Computed values

At the r²SCAN+rVV10 level, a surface O atom (bonded to Ga, and to Zr of the adsorbate; 0.1 Å above the adsorbate-free surface's top heavy atom) beside the adsorbed product of the step O-H* + O-Zr(NEtMe)3* → (O)2Zr(NEtMe)2* + HNEtMe (earlier: Zr(NEtMe)4 binds at O-H and loses NEtMe as HNEtMe) on amorphous InGaZnO4 with 6.9 OH per nm² (coverage 0.86 per nm²) (remark: one small patch, and a learned potential made the glass; the surface is metastable, as it has a lower form; the product may have lower forms) shows a bond length O-Ga of 1.79 Å and a bond length O-Zr (to the adsorbate) of 1.95 Å.